parallel-stacked bilayer MoS₂ at the midpoint of the sliding path from AbA BcB to AbA CaC, biaxial strain of +4%, stacking sequence read from the bottom up, capital letters denote anions by HSE06-D3(BJ) on r²SCAN+rVV10 geometries (remark: not checked against measurements; sensitive to the layer spacing, which this method didn't relax) -> energy relative to AbA BcB stacking 27.10 meV per unit cell
bilayer of MoSSe (S-Mo-Se from the bottom) on WSe2 in AbA AbA stacking, stacking listed bottom to top, anions in uppercase, layers strained to a common in-plane lattice constant by LDA (remark: not checked against measurements) -> energy relative to AbA BcB stacking 80.39 meV per unit cell, interlayer spacing between the facing atomic planes 3.710 Å, electrostatic potential step (vacuum above minus below) 627.6 mV
bilayer of MoSSe (Se-Mo-S from the bottom) on MoSe2 midway between AbA BcB and AbA CaC stacking, stacking listed bottom to top, anions in uppercase, layers strained to a common in-plane lattice constant by rev-vdW-DF2 (remark: not checked against measurements; sensitive to the choice of valence shells) -> energy relative to AbA BcB stacking 15.76 meV per unit cell, interlayer spacing between the facing atomic planes 3.302 Å
parallel bilayer of WS2 with its upper layer shifted 5/12 of the cell's long diagonal from AbA AbA stacking, at -4% biaxial strain, sites lettered from the bottom, anions in capitals, AbA BcB is at 1/3 by r²SCAN+rVV10 (remark: not checked against measurements) -> energy relative to AbA BcB stacking 6.60 meV per unit cell, interlayer spacing between the facing atomic planes 3.240 Å, electrostatic potential step (vacuum above minus below) -25.9 mV
parallel-stacked bilayer WSe₂ at the midpoint of the sliding path from AbA BcB to AbA CaC, sites labeled bottom to top, uppercase for anions and lowercase for cations by LDA (remark: not checked against measurements) -> energy relative to AbA BcB stacking 18.60 meV per unit cell, interlayer spacing between the facing atomic planes 3.221 Å
bilayer of WSSe (S-W-Se from the bottom) on MoSSe (S-Mo-Se from the bottom) in AbA AbA stacking, stacking listed bottom to top, anions in uppercase, layers strained to a common in-plane lattice constant by LDA (remark: not checked against measurements) -> energy relative to AbA BcB stacking 72.15 meV per unit cell, interlayer spacing between the facing atomic planes 3.733 Å, electrostatic potential step (vacuum above minus below) 1373.4 mV
bilayer of MoSSe (S-Mo-Se from the bottom) midway between AbA BcB and AbA CaC stacking, sites labeled bottom to top, uppercase for anions and lowercase for cations by r²SCAN+rVV10 (remark: not checked against measurements) -> energy relative to AbA BcB stacking 17.65 meV per unit cell, interlayer spacing between the facing atomic planes 3.290 Å, electrostatic potential step (vacuum above minus below) 1396.2 mV
vertical heterojunction of single-layer MoSe₂ over single-layer WSe₂ in parallel AbA CaC stacking, stacking listed bottom to top, anions in uppercase, layers strained to a common in-plane lattice constant by LDA (remark: not checked against measurements) -> energy relative to AbA BcB stacking 1.74 meV per unit cell, interlayer spacing between the facing atomic planes 3.063 Å, electrostatic potential step (vacuum above minus below) 22.8 mV, interlayer shear mode of rigid layers 18.0 cm-1, interlayer breathing mode of rigid layers 27.9 cm-1
2L MoSe₂ (parallel, AbA/AbA), biaxial strain of +4%, stacking sequence read from the bottom up, capital letters denote anions by rev-vdW-DF2 (remark: not checked against measurements; sensitive to the choice of valence shells) -> energy relative to AbA BcB stacking 90.58 meV per unit cell, interlayer spacing between the facing atomic planes 3.777 Å
a bilayer of H-MoSTe (Te-Mo-S from the bottom) on WSe2 midway between AbA BcB and AbA CaC stacking, sites lettered from the bottom, anions in capitals, strained to a common lattice by LDA (remark: not checked against measurements) -> energy relative to AbA BcB stacking 13.45 meV per unit cell, interlayer spacing between the facing atomic planes 3.431 Å, electrostatic potential step (vacuum above minus below) -1328.1 mV
parallel bilayer of H-MoTe2 with its upper layer shifted 5/12 of the cell's long diagonal from AbA AbA stacking, at -4% biaxial strain, sites lettered from the bottom, anions in capitals, AbA BcB is at 1/3 by r²SCAN+rVV10 (remark: not checked against measurements) -> energy relative to AbA BcB stacking 8.37 meV per unit cell, interlayer spacing between the facing atomic planes 3.722 Å, electrostatic potential step (vacuum above minus below) -20.5 mV
bilayer heterostructure of H-WSTe atop WSe₂ (stacking sequence AbA CaC, S-W-Te with S at the interface), stacking listed bottom to top, anions in uppercase, layers strained to a common in-plane lattice constant by optB86b-vdW (remark: not checked against measurements; sensitive to the choice of valence shells) -> energy relative to AbA BcB stacking 7.71 meV per unit cell, interlayer spacing between the facing atomic planes 3.103 Å
1L-WSSe on 1L-WSe₂ (AbA/CaC, S-W-Se bottom to top), stacking listed bottom to top, anions in uppercase, layers strained to a common in-plane lattice constant by HSE06-D3(BJ) on r²SCAN+rVV10 geometries (remark: not checked against measurements; sensitive to the layer spacing, which this method didn't relax) -> energy relative to AbA BcB stacking 10.16 meV per unit cell
parallel bilayer of WS2 on MoS2 midway between AbA BcB and AbA CaC stacking, stacking listed bottom to top, anions in uppercase, layers strained to a common in-plane lattice constant by HSE06-D3(BJ) on r²SCAN+rVV10 geometries (remark: not checked against measurements; sensitive to the layer spacing, which this method didn't relax) -> energy relative to AbA BcB stacking 24.26 meV per unit cell